Computed values

r2SCAN+D3(BJ) predicts that Sc2ZnVO6 (P1) has a maximum spin magnetic moment on a single atom of 0.801 μB.
WC predicts that VNbO4 (Pmma) has a maximum spin magnetic moment on a single atom of 1.602 μB.
SCAN0 gives a vanadium-for-zinc substitution in ZnCu2GeTe4 (No. 121) (1 of 5 replaced) a maximum spin magnetic moment on a single atom of 2.267 μB.
BEEF-vdW predicts that RuCs4O4 (No. 87) (remark: not the ground state) has a maximum spin magnetic moment on a single atom of 1.302 μB.